Within GGA-PBE, the (11-20) surface of Cd3SeTe2 (space group P3m1) (8.9 Å film) is found to have a calculated band-gap energy of 1.6 eV.